Crystal, System, Method, Remark, Mixing energy relative to isostructural InGaSe2 and InAlSe2 sheets [meV per atom]
In3AlGa2Se6, sheet, r2SCAN meta-GGA, doubtful: it includes the strain energy of another functional's geometry, -2.787